Computed values

r2SCAN meta-GGA predicts that Mo substituting for Zr (7-fold site) in Zr3CoSi3 (C2/m, No. 12) (substitution level 1/18) has an electronic DOS in a window of about ±0.4 eV centered on the Fermi energy of 0.516 states/eV per atom.

r2SCAN meta-GGA predicts that a neutral Br vacancy defect (site 1 of 2) in Cs2IrClBr5 (I4mm, No. 107) (supercell of 36 atoms) has an electronic DOS in a window of about ±0.4 eV centered on the Fermi energy of 0.616 states/eV per atom, a spin polarization near EF of -36.70 %, a net magnetic moment of the simulation cell (spin only) of 2.998 Bohr magnetons and a maximum spin magnetic moment on a single atom of 0.528 Bohr magnetons.